First-principles data

C1 Cr2 Mo2 N3 [P3m1], ε_biax = +1% in the (10-10) plane by PET-OMat-S (machine-learned potential) → average volume per atom 9.4 Å³ per atom
β-thorium diarsenide by r2SCAN → ΔHf -1.22 eV per atom
Nb1 O8 Ta1 Tl6 [Amm2] by MACE-MPA-0 (machine-learned potential) → average volume per atom 22.6 Å³ per atom
Mo1 Te4 W1 [P-6m2], ε_biax = +0.8% in the (0001) plane by GW (G₀W₀@PBE) → calculated band-gap energy 1.00 eV